Calculated properties

antipolar Pbca-Hf0.25Zr0.75O2 with 3.12% of the host cations replaced by magnesium and 1.56% of the oxygen sites left vacant to compensate (no applied stress, one SQS realization with cell contents Zr24Hf7MgO63) was studied in HSE06 on r2SCAN+rVV10 geometries (remark: not checked against measurements), where its highest filled level relative to the polar Pca21 phase's (aligned at the anions) equals -0.11 eV and its lowest empty level relative to the polar Pca21 phase's (aligned at the anions) equals -0.01 eV. Within r²SCAN, zinc blende GaN with Be on 4.17% of the cation sites and Ge on 4.17% of the cation sites (stress-free, one quasi-random Ga44Be2Ge2N48 cell) (remark: not checked against measurements) is found to have a lattice constant a of 4.477 Å. Within PBEsol ΔSCF on r2SCAN+rVV10 geometries, an As atom (bonded to 3 N, and to Cu of the surface) of intact adsorbed As(NMe2)3 on bare Cu(111) slab (areal coverage of 1.14 per square nanometer) (remark: not checked against measurements) is found to have a core-level As 3d5/2 binding-energy shift (relative to As bonded to 3 N in gaseous As(NMe2)3, after adding the adsorbate-free surface's work function) of -0.06 eV. The band of the umbrella of CH3 bonded to C (one mode per cell) at the reacting site after the step Hf-O-H* + ZnEt2 → Hf-O-ZnEt* + C2H6 (earlier: HfCl4 binds at O-H and loses Cl as HCl, then H2O replaces the grafted group's Cl with OH, releasing HCl (three times)) on α-cristobalite SiO2(101) with 4.9 single silanols per nm² (1.6 nm² cell) was studied in r2SCAN+rVV10 (remark: such values missed their lab check in r2SCAN+rVV10; the product may have lower forms), where its harmonic wavenumber equals 1388 cm-1.